1. MoFeO₄ [No. 139]: r2SCAN+U calculated electronic band gap 0.0 eV
2. ClF$_5$Te [P1, triclinic]: r2SCAN+D4 heat of formation -1.9 eV/atom